Si on C's site near the interface of SiO2 on 4H-SiC(11-20), 6.8 Å into the 4H-SiC from interface 1, at a site bonded to 4 Si; DFT-HSE06 (remark: one site in one model; this method missed its lab check); fixed-geometry +1 → 0 level above the valence-band edge of 4H-SiC 0.64 eV; relaxation energy after the vertical transition from charge +1 to 0 0.38 eV; fixed-geometry 0 → +1 level above the valence-band edge of 4H-SiC -0.03 eV; relaxation energy after the vertical transition from charge 0 to +1 0.30 eV; mass-weighted displacement ΔQ between charge states +1 and 0 0.9 amu^½ Å